First-principles data

When Ag1 Al1 in P2/m is calculated with PET-MAD-S 1.6 (machine-learned potential), the E_f is 0.0 eV per atom.
When a (10-10) slab of Na3As-type Na3Sb (9.2 Å thin film) is calculated with revTPSS, the work function φ is 3.1 eV.
When the (100) surface of CaCdF4 in Pmmn (3.9 Å film) is calculated with PBEsol+D3, the surface energy σ is 0.8 J m⁻².
We ran DFT-PBE on a (001) slab of Ba1 Sn1 in Cmcm (9.4 Å thin film) and found that its work function φ is 3.0 eV.
When C3 Ge5 Si4 in Cm is calculated with DFT-PBE, the unit-cell parameter a is 13.46 angstrom, the lattice parameter b is 3.523 angstrom, the c is 8.600 angstrom, the crystal density is 4.344 g cm⁻³, the average nearest-neighbor distance ⟨d_NN⟩ is 2.009 angstrom and the angle between the a and c axes of the conventional cell is 106.4 degrees.
When a neutral Si vacancy (next to 1 Nb and 3 Te) in ScSi2NbTe8 in Cm (36-atom cell) is calculated with DFT-PBE (remark: doubtful), the net spin magnetic moment per cell is 0.112 Bohr magnetons and the maximum local spin moment is 0.066 Bohr magnetons.
We ran HSE06@PBE on a (110) slab of S4 Sn1 Zr1 in Imma (5.1 Å thin film) and found that its ionization potential (IP) is 6.6 eV.
We ran PBEsol+D3(BJ) on ordered SnS0.5Se1.5 in P2_1/m (remark: doubtful) and found that its average electron effective mass is 0.33 mₑ.
We ran DFT-r2SCAN on a (010) slab of Al2 Ga1 Sb3 in Imm2 (13.0 Å thin film) and found that its ionization potential (IP) is 4.9 eV.
We ran DFT (LDA) on the (110) surface of HfTiO4 in Pmc21 (3.6 Å film) and found that its theoretical band gap E_g is 3.7 eV. In experiments on HfTiO4 (orthorhombic, Pbcn), the optical gap is 3.42 eV (film, annealed, indirect allowed transition, XPS Hf:Ti 0.38:0.62, optical absorption).
We ran DFT-PBEsol on a (110) slab of Cu1 Sn4 in Ccce (11.1 Å thin film) and found that its work function φ is 4.2 eV.
When a (100) slab of K1 Ni2 Se2 in I4/mmm (3.9 Å thin film) is calculated with DFT-PBEsol, the average nearest-neighbor distance ⟨d_NN⟩ is 2.442 angstrom, the distance between the top and bottom atomic planes of the slab is 3.038 angstrom and the shortest nearest-neighbor distance is 2.226 angstrom.